DFT results

## Cu3Y2La4P3O6 (Cmcm)
the study of doping limits (r2SCAN, against HSE06's band edges) results
p-type doping limit above the VBM: -0.84 eV
CBM energy minus n-type Fermi-level pinning energy: 0.52 eV